First-principles data

Within r²SCAN+rVV10, Mg_2 cluster on the clean m-HfO2(-111) surface (lowest form found, unreacted with the surface) (remark: this method missed its lab check; rests on an intact structure that is metastable against reacting with the surface) is found to have a binding energy per atom relative to isolated adatoms (positive = bound) of 0.07 eV and a single-atom removal energy, referenced to an isolated adatom on the surface of 0.15 eV.

Cu(P(CH3)3)(acac) adsorbed on Al-terminated θ-CuAl2(001) precovered with 5.5 C2H5 per nm² (1.83 nm² cell, acac: acetylacetonate) was studied in RPBE//rev-vdW-DF2 (remark: the same calculation in rev-vdW-DF2 missed its lab check on clean surfaces; the surface itself rearranges; an adsorbed state may be short-lived; it may split as it lands), where its adsorption energy (negative values indicate binding) equals 0.45 eV.

Within r²SCAN+rVV10, perovskite-phase BaTiO3 with Pb occupying 6 of the Ba sites in 8 formula units (one quasi-random cell, stress-free, space group P4mm, pseudocubic axes a ≤ b ≤ c) (remark: not checked against measurements) is found to have an a-axis length of 3.907 Å, a cell length b of 3.907 Å, a c of 4.147 Å, a volume per formula unit of 63.28 Å^3 and an average bond angle at anions shared by neighboring octahedra of 168.7 degrees.

Hf replacing Zr next to Ta replacing Zr in baddeleyite (O2Zr) (charge 0, spin 1/2, about C1 symmetry, nucleus: O with 1 Ta at 2.04 Å and 2 Zr at 2.05 to 2.18 Å, 2.04 Å from the atom with the most spin) was studied in DD-PBE0 on HSE06 geometries, where its isotropic part of the ¹⁷O hyperfine tensor equals 3.13 MHz, its anisotropic ¹⁷O hyperfine coupling constant b (A∥ = a + 2b) equals -2.38 MHz, its ¹⁷O NQCC equals -1.34 MHz and its N↑ − N↓ in the atom's Voronoi cell equals 0.028 electrons.

dissociation of adsorbed AlH(CH3)2 into Al(CH3)2* and H* on the Al/Ni-terminated (110) surface of NiAl at a Cp precoverage of 3.7 nm⁻² (1.64 nm² cell) was studied in harmonic transition-state theory on rev-vdW-DF2 (remark: this method missed its lab check on clean surfaces' barriers; the layer rearranges into a higher form than its reference, and a lower one may exist; any barrier to entering the layer is left out), where its log10(reaction probability per collision from the gas) at 300 °C, site blocking by the layer ignored equals 0.0.

Mg replacing Si next to a Cu interstitial in alpha-quartz O2Si (charge +2, spin 3/2, about C1 symmetry, nucleus: Mg with 4 O at 1.91 to 1.95 Å, part of the defect, 1.95 Å from the atom with the most spin) was studied in DFT-HSE06 (remark: the sign means little, as η is near 1), where its ²⁵Mg quadrupolar coupling constant C_Q equals -7.36 MHz and its η equals 0.90.

the reaction Mo((CH3)3CN)2Cl2* → Mo((CH3)3CN)2Cl* + Cl* on Mo(110) precovered with 6.8 Cl per nm² (1.75 nm² cell) was studied in harmonic transition-state theory on r²SCAN+rVV10//rev-vdW-DF2 (remark: the same calculation in rev-vdW-DF2 missed its lab check on clean surfaces' barriers; a ligand has nearly left the adsorbed molecule; an earlier saddle may be higher; may be too fast, as any rise to the separated fragments isn't counted), where its log10 k_fwd (s⁻¹) at 200 °C equals 8.7, its log10 k_fwd (s⁻¹) at 300 °C equals 9.4 and its log10 k_fwd (s⁻¹) at 400 °C equals 9.9.

Li_i at the 30° Ga-core Shockley partial in GaP (space group F-43m, cubic) (Burgers vector 1/6⟨112⟩, line along ⟨110⟩, glide plane (111), core structure: glide set, with its core atoms paired along the line, one defect per 15.4 Å of line) was studied in DFT-r2SCAN (remark: this method missed its lab check in Si; includes the potential of a charged line, which depends on the cell), where its defect–dislocation interaction energy at defect charge q = +1, with attraction counted as positive equals 0.78 eV.

Randomly placed Ga atoms on Al sites in Al (space group Fm-3m) (5.8 per 100 lattice sites) was studied in DFT-PBEsol, where its root-mean-square displacement of atoms from their ideal lattice positions equals 0.01 Å and its peak principal strain w.r.t. the perfect crystal of equal volume, any cell, error up to 2 percentage points equals 0.2 %.

Se on Zn's site in zinc-blende ZnSe (space group F-43m) (charge 0, atom: Se with 3 Zn at 2.37 to 2.38 Å, 3.3 Å from the defect) was studied in DFT-r2SCAN, where its QTAIM atomic charge of Se in the ground state equals -0.77 e and its Bader charge difference Δq of Se (defective minus pristine crystal) equals 0.03 e.

Within RPBE on r²SCAN geometries, Cu diffusion by exchange with a vacancy in Ni2Si (space group Pnma, orthorhombic) (on Ni's site, paired with a vacancy of Ni, axes b < a < c) (remark: not checked against measurements; activation energies built on it missed their lab check) is found to have an energy barrier for migration parallel to [010] of 1.05 eV, an upper bound on the migration barrier within the (100) plane of 1.16 eV, an upper bound on the migration barrier for three-dimensional diffusion of 1.27 eV and an E_saddle,max (solute hops) − E_min (solute–vacancy pair) of 1.05 eV.

CH3O/RuAl(110) with mixed Al/Ru termination was studied in rev-vdW-DF2, where its adsorbate net charge from Bader charge analysis equals -0.84 e, its change in work function due to adsorption of one adsorbate per 1.01 nm² equals -0.51 eV and its ω_max of the adsorbate (harmonic) equals 3026 cm-1.

An N atom (bonded to 2 H and C, and to Ga of the surface; donating an H bond to O) of intact adsorbed aniline on clean (010) surface of β-Ga2O3 (coverage 0.73 per nm²) was studied in r²SCAN ΔSCF on r²SCAN+rVV10 geometries (remark: its lab check passed, but had no case like this; the surface is metastable, as it has a lower form), where its N 1s BE (vs. E_vac of the adsorbate-free surface, one-point calibration to experiment) equals 406.16 eV.

Within harmonic transition-state theory on r²SCAN+rVV10//rev-vdW-DF2, the reaction Ir(EtCp)(chd)* → Ir(cyclo[CH2CHCHCHCHCH])(EtCp)* + H* on Ir(211) (chd: 1,3-cyclohexadiene) (remark: the same calculation in rev-vdW-DF2 missed its lab check on barriers; an adsorbate's ring lies on the surface, and has nearly left its metal; DFT didn't follow the whole path) is found to have a log10 k_fwd (s⁻¹) at 200 °C of 11.1, a log10 k_fwd (s⁻¹) at 300 °C of 11.4, a log10 k_fwd (s⁻¹) at 400 °C of 11.6 and a log10(k_rev/s⁻¹) at 300 °C, per site at unit coverages of -2.3.

Within PBEsol on HSE06 geometries, Ge replacing Al next to Mg replacing Al in corundum (Al2O3) (charge +1, spin 1/2, about C1 symmetry, nucleus: Al with 6 O at 1.79 to 2.22 Å, 2.22 Å from the atom with the most spin) (remark: HSE06, which gave the structure, may spread the hole too far) is found to have an e²qQ/h of ²⁷Al of 4.32 MHz and a N↑ − N↓ in the atom's Voronoi cell of 0.001 electrons.